Within MACE-MPA-0 (machine-learned potential), tetragonal W2Mn3CoGa2 intermetallic (I4mm) is found to have a Voigt–Reuss–Hill shear modulus of 74.32 GPa, an E_Hill of 192.3 GPa, a highest Γ-point phonon frequency of the simulation cell of 217.9 cm^-1, a Hill-averaged Poisson ratio of 0.294, a longitudinal sound speed in the polycrystalline material of 4.657 km s⁻¹ and a S-wave velocity of the polycrystalline material of 2.517 km s⁻¹.

Within PET-OMat-S (machine-learned potential), trigonal tungsten molybdenum tin carbide (W2MoSnC4) (P3m1) is found to have a Voigt–Reuss–Hill shear modulus of 28.31 GPa, an E_Hill of 80.87 GPa, a second-order elastic constant C11 of 288.4 GPa, a second-order elastic constant C12 of 224.5 GPa, a second-order elastic constant C13 of 116.0 GPa and a second-order elastic constant C33 of 241.4 GPa.

Within PET-MAD-S 1.6 (machine-learned potential), InGa2B2Bi5 (R3m) is found to have a Voigt–Reuss–Hill shear modulus of 25.23 GPa, an E_Hill of 63.99 GPa, a second-order elastic constant C11 of 74.18 GPa, a second-order elastic constant C12 of 25.38 GPa, a second-order elastic constant C13 of 29.37 GPa and a second-order elastic constant C33 of 102.5 GPa.

Within PET-OMat-S (machine-learned potential), orthorhombic Hf4LiCu intermetallic (Cmmm) is found to have a Voigt–Reuss–Hill shear modulus of 41.04 GPa, an E_Hill of 106.2 GPa, a Hill-averaged Poisson ratio of 0.294, a longitudinal sound speed in the polycrystalline material of 3.530 km s⁻¹, a S-wave velocity of the polycrystalline material of 1.908 km s⁻¹ and a θD from elastic constants of 236.5 K.

monoclinic barium calcium lead sulfide (BaCa2Pb3S6) (C2/m) was studied in PET-MAD-S 1.6+D3(BJ) (machine-learned potential), where its Voigt–Reuss–Hill shear modulus equals 31.81 GPa, its E_Hill equals 79.76 GPa, its highest Γ-point phonon frequency of the simulation cell equals 259.3 cm^-1, its energy relative to the composition-weighted average of CaPbS2 and BaPbS2 in their R-3m forms equals 15.48 meV atom⁻¹, its Hill-averaged Poisson ratio equals 0.254 and its longitudinal sound speed in the polycrystalline material equals 4.213 km s⁻¹.

Within DFT (PBEsol), CdZn2Se2Te (P3m1) is found to have a Voigt–Reuss–Hill shear modulus of 19.89 GPa, an E_Hill of 53.03 GPa, a second-order elastic constant C11 of 80.51 GPa, a second-order elastic constant C12 of 37.19 GPa, a second-order elastic constant C13 of 35.44 GPa and a second-order elastic constant C33 of 102.7 GPa.

rhombohedral scandium indium sulfide (ScInS2) (R-3m) was studied in PET-OMAD-S (machine-learned potential), where its Voigt–Reuss–Hill shear modulus equals 29.19 GPa, its E_Hill equals 73.81 GPa, its energy relative to the R3m phase equals -6.43 meV atom⁻¹, its Hill-averaged Poisson ratio equals 0.264, its longitudinal sound speed in the polycrystalline material equals 4.598 km s⁻¹ and its S-wave velocity of the polycrystalline material equals 2.603 km s⁻¹.

cubic TiRuIrAl intermetallic (F-43m) was studied in PET-OMat-S (machine-learned potential), where its Voigt–Reuss–Hill shear modulus equals 121.0 GPa, its E_Hill equals 306.0 GPa, its second-order elastic constant C11 equals 388.3 GPa, its second-order elastic constant C12 equals 130.2 GPa, its second-order elastic constant C44 equals 116.0 GPa and its Hill-averaged Poisson ratio equals 0.264.

Within PET-OMat-S (machine-learned potential), orthorhombic MgHf2Pt2 intermetallic (Immm) is found to have a Voigt–Reuss–Hill shear modulus of 39.13 GPa, an E_Hill of 107.8 GPa, a Hill-averaged Poisson ratio of 0.377, a longitudinal sound speed in the polycrystalline material of 3.824 km s⁻¹, a S-wave velocity of the polycrystalline material of 1.698 km s⁻¹ and a θD from elastic constants of 214.3 K.

Within PET-OMat-S (machine-learned potential), Ti2Nb3CN4 (P-6m2) is found to have a Voigt–Reuss–Hill shear modulus of 139.6 GPa, an E_Hill of 357.8 GPa, a second-order elastic constant C11 of 496.4 GPa, a second-order elastic constant C12 of 153.1 GPa, a second-order elastic constant C13 of 120.1 GPa and a second-order elastic constant C33 of 689.2 GPa.

Within MACE-MPA-0 (machine-learned potential), triclinic zinc hafnium tin oxide (Zn4Hf3SnO12) (P-1) is found to have a Voigt–Reuss–Hill shear modulus of 82.98 GPa, an E_Hill of 214.7 GPa, a highest Γ-point phonon frequency of the simulation cell of 733.0 cm^-1, a Hill-averaged Poisson ratio of 0.293, a longitudinal sound speed in the polycrystalline material of 5.965 km s⁻¹ and a S-wave velocity of the polycrystalline material of 3.225 km s⁻¹.

rhombohedral La2GeTiO6 (R-3) was studied in DFT (PBEsol), where its Voigt–Reuss–Hill shear modulus equals 36.48 GPa, its E_Hill equals 99.54 GPa, its second-order elastic constant C11 equals 227.1 GPa, its second-order elastic constant C12 equals 122.5 GPa and its second-order elastic constant C13 equals 63.43 GPa.